Calculated properties

NiIn4 [Pm-3m]
functional: SOGGA
ΔE_f: 0.0 eV per atom

Sc3RhAl3Sn2 [P-62m]
functional: PBEsol
cell volume per atom: 19 A^3/atom

orthorhombic Sb2Se3 [Pnma], -2% biaxial strain in the (100) plane
functional: HSE06+D3
calculated band gap: 1.4 eV
lab value: unstrained Sb2Se3 (Pnma): band gap 1.2 eV (300 K)

ordered Rb0.75K0.25BrF [Amm2]
functional: r²SCAN
cell volume per atom: 26 A^3/atom